DFT results

| Compound | Case | Method | Remark | Electrostatic potential step at -2 V/nm [mV] | Electrostatic potential step at -1 V/nm [mV] | Electrostatic potential step at -0.4 V/nm [mV] | Electrostatic potential step at 0 V/nm [mV] | Electrostatic potential step at 0.4 V/nm [mV] | Electrostatic potential step at 1 V/nm [mV] |
|---|---|---|---|---|---|---|---|---|---|
| van der Waals stack of 3 WSe₂ monolayers in an AbA–CaC–AbA arrangement | notation starts at the bottom, capitals mark anions, subject to a perpendicular field D/ε0, positive when directed upward, structure kept fixed, step is the potential change from the lower vacuum to the upper, net of the bare applied-field drop | DFT-LDA | not checked against measurements | -3372.5 | -1686.3 | -674.5 | 0.0 | 674.5 | 1686.3 |